First-principles data

1. Pb5CdSe3Te3 (P3m1): GFN1-xTB (tight binding) lowest Γ-point phonon frequency excluding acoustic modes (imaginary reported as negative) 34.20 cm⁻¹
2. WRuNi2 (I-4m2): PET-OMat-S (machine-learned potential) enthalpy of formation -0.04 eV/atom
3. ScTiRu (P-62m): HSE03 volume 17.7 Å³/atom
4. La4Ti3O12 (R-3), +0.75% biaxial strain in the (0001) plane: DFT (r2SCAN) static dielectric constant κ 67.1